Calculated properties

Co3Cu (100) (space group I4/mmm, tetragonal), 3.5 Å thick film by GGA-PBEsol => density of electronic states g(E) within roughly 0.2 eV on either side of the Fermi level 1.154 states/eV per atom, spin polarization near the Fermi level -66.70 %, maximum local spin moment 1.754 μ_B
Ta2NbSi6 (001) (space group C222, orthorhombic), 13.1 Å thick film by GGA-PBEsol => density of electronic states g(E) within roughly 0.2 eV on either side of the Fermi level 0.653 states/eV per atom
CoPdNi (11-20) (space group P3m1, trigonal), 3.9 Å thick film by GGA-PBEsol => density of electronic states g(E) within roughly 0.2 eV on either side of the Fermi level 1.393 states/eV per atom, spin polarization near the Fermi level -73.83 %, maximum local spin moment 2.009 μ_B
Ag3Cd (space group P6_3/mmc, hexagonal) by r²SCAN (remark: doubtful) => density of electronic states g(E) within roughly 0.2 eV on either side of the Fermi level 0.233 states/eV per atom
Ni3Sn4 (001) (space group C2/m, monoclinic), 15.3 Å thick film by PW91 => density of electronic states g(E) within roughly 0.2 eV on either side of the Fermi level 0.587 states/eV per atom
bcc tungsten (110), 11.2 Å thick film by vdW-DF-cx => density of electronic states g(E) within roughly 0.2 eV on either side of the Fermi level 0.709 states/eV per atom
TiMoAl6 (space group C2/m, monoclinic) by GGA-PBE => density of electronic states g(E) within roughly 0.2 eV on either side of the Fermi level 0.254 states/eV per atom, VRH shear modulus G 96.73 GPa, Hill-averaged Young's modulus 229.8 GPa, Voigt-Reuss-Hill Poisson ratio ν_VRH 0.188, longitudinal wave velocity of the polycrystalline aggregate 7.823 km s⁻¹, S-wave velocity of the polycrystalline material 4.851 km s⁻¹
CoNiCu (010) (space group Imm2, orthorhombic), 3.5 Å thick film by GGA-PBEsol => density of electronic states g(E) within roughly 0.2 eV on either side of the Fermi level 1.288 states/eV per atom, spin polarization near the Fermi level -75.03 %, maximum local spin moment 1.789 μ_B
HfTa2Si6 (001) (space group C222, orthorhombic), 19.9 Å thick film by GGA-PBEsol => density of electronic states g(E) within roughly 0.2 eV on either side of the Fermi level 0.418 states/eV per atom
vanadium diselenide (space group P-3m1, trigonal) by PBE+D3(BJ) => density of electronic states g(E) within roughly 0.2 eV on either side of the Fermi level 0.639 states/eV per atom, mean magnitude of the group velocity on the Fermi surface 3.331 10⁵ m/s, spin polarization near the Fermi level -0.49 %, maximum local spin moment 0.493 μ_B
NiW, (110)-cut slab, thickness ~9 Å, Pt replacing the outermost W atoms by LDA => density of electronic states g(E) within roughly 0.2 eV on either side of the Fermi level 0.986 states/eV per atom
PtGa4 (110) (space group Ccce, orthorhombic), 5.0 Å thick film by rev-vdW-DF2 (remark: doubtful) => density of electronic states g(E) within roughly 0.2 eV on either side of the Fermi level 0.386 states/eV per atom